Computed values

Within r²SCAN+rVV10, a free-standing (110) slab of tetragonal (P42/nmc) Hf₀.₅Zr₀.₅O₂ with 6 cation layers (Miller indices referred to a 3.6 × 3.6 × 5.2 Å cell, alternating Hf and Zr planes, 2 HF adsorbed per 26 Å² cell on each surface) (remark: not checked against measurements; it may have no barrier to the lower form; sensitive to the arrangement of H; only metastable; the k-mesh can miss a band edge) is found to have a χ (bulk CBM, two-surface average) of 2.74 eV.